1. ordered Cd0.25Mg0.75O (Cm): DFT-PBE cell parameter a 12.23 Å, lattice parameter b 3.376 Å, lattice constant c 5.875 Å, crystallographic density D_x 3.880 g/cc, average distance from each atom to its closest neighbor 2.017 Å, conventional unit-cell parameter β 118.4 °
2. TiCoSi (P-62m): DFT-PBEsol cell parameter a 5.956 Å, lattice constant c 3.683 Å, crystallographic density D_x 5.939 g/cc, average distance from each atom to its closest neighbor 2.390 Å